trivalent silicon defect bonded to two Si atoms and one O atom near the interface of La-doped HfO2/SiO2 on Si(001), 0.5 Å into the Si from interface 1, the upper (001) face of Si against SiO2, total charge 0, reaction: Si• + H2 → Si-H + H by RPBE (remark: one path at one site in one model; the released atom ends up bonded, not free; may include a change elsewhere in the stack; the same calculation in HSE06 missed its lab check) → activation barrier in the forward direction 1.04 eV